Calculated properties

| Compound | Method | Remark | Energy at the lower step edge relative to the terrace [eV] |
|---|---|---|---|
| single Ir adatom at a B-type step on Ir(111) with 50% Sn in the edge row, at every other site | r2SCAN+rVV10 | the adatom is metastable, as it's lower once it enters or rearranges the surface; the added element's arrangement is assumed | -1.093 |
| a single Rh adatom at an A step (with a square microfacet), with Cu in every second site of its edge, of Rh(111) | RPBE | the added element's arrangement is assumed | -0.917 |
| Cu self-adatom at a close-packed step on Cu(100) | r2SCAN+rVV10 | - | -0.466 |
| Ti monomer at an A step (square microfacet) on Ru(0001) | r2SCAN+rVV10 | the slab's magnetism may be an artefact | -1.003 |
| one adsorbed Mo atom at a step along the close-packed direction of Mo(110) with an alternating Mo–Mg edge | RPBE | the adatom is metastable, as it's lower once it enters or rearranges the surface; the added element's arrangement is assumed | -0.610 |
| isolated Al atom adsorbed at the B-type ledge of Co(0001) (triangular microfacet geometry) | r2SCAN+rVV10 | - | -0.632 |
| a single Al adatom at an A step (with a square microfacet), with Ge in every second site of its edge, of Al(111) | RPBE | the adatom is metastable, as it's lower once it enters or rearranges the surface; the added element's arrangement is assumed | -0.450 |
| Ti monomer at an A step (square microfacet) on Ni(111) | r2SCAN+rVV10 | - | -1.019 |